First-principles data

When CH3CH2OH(ads) → CH2CH2OH(ads) + H(ads) on Rh(111) at a CH2CHCH2 precoverage of 3.0 nm⁻² (1.01 nm² cell) is calculated with harmonic transition-state theory on r2SCAN+rVV10//rev-vdW-DF2 (remark: the same calculation in rev-vdW-DF2 missed its lab check on clean surfaces' barriers; the slab's lower magnetic state isn't used), the log10(kf/s⁻¹) at 200 °C is 4.6, the log10(kf/s⁻¹) at 300 °C is 5.8, the log10(kf/s⁻¹) at 400 °C is 6.7 and the log10 of the reverse rate constant in s⁻¹ at 300 °C, per site at unit coverages is 6.6.